According to GGA-PBEsol, MgZrN2 [R-3m, rhombohedral] (-1% biaxial strain in the (0001) plane) has a calculated energy gap of 0.92 eV.

At the PET-OMAD-S (machine-learned potential) level, Cs2MgSiS4 [I-42m, tetragonal] shows a compression modulus of 25 GPa.